Calculated properties

crystal & symmetry & case & functional & ħω_min of the three N normal modes (frozen host) [meV] & N LVM energy (middle of 3 modes, fixed host) [meV] & ħω_max of the three N modes (fixed host) [meV] \\
\hline
Mo3Si & Pm-3n & N trapped at a vacancy of Mo, N next to 1 Si and 3 Mo & DFT-r2SCAN & 34 & 59 & 62 \\